Formula; System; Theory; Zero-frequency IPA refractive index n(0); Static birefringence Δn (IPA)
half-Heusler lithium zinc phosphide; gap: HSE06, wavelength: 589, thickness: 500; r²SCAN with independent particles and HSE06's gap, at long wavelengths; 2.90; 0.000